Simulation summary

* B2 TmMg (Pm-3m): PBE (remark: 4f moments left out) magnetic moment 0.00 Bohr magnetons per atom
* LuRhPb (P-62m, hexagonal), spin-restricted: r2SCAN mass density 12.85 g/cm3, cohesive energy 4.90 eV per atom, total density of states (TDOS) at EF 0.558 per eV per atom
* Sc2Si2B (Cmmm, orthorhombic): r2SCAN formation enthalpy -0.62 eV per atom
* LaNi2Si5 (P4mm): r2SCAN formation enthalpy -0.49 eV per atom
* Cu2Be3S4 (P-4m2): r2SCAN formation enthalpy -0.78 eV per atom
* Cs3NiO2(O2)2 (P1, triclinic): r2SCAN+U (remark: the magnetic order is undecided) magnetic moment 0.00 Bohr magnetons per atom
* K2MgSbI (P4/nmm): HSE06 theoretical Eg 1.83 eV
* ZnTiF6 (R-3): r2SCAN formation enthalpy -3.29 eV per atom
* Ba2MgBiSb (Cmc21, orthorhombic): HSE06 theoretical Eg 1.22 eV
* P4S3Cl2 (P21/m, monoclinic): r2SCAN+D4 atomic volume 27.0 Å³ per atom
* CoSiN2 (Pna21, orthorhombic): r2SCAN magnetic moment 0.00 Bohr magnetons per atom
* LiWO2 (F-43m, cubic): r2SCAN atomic volume 9.2 Å³ per atom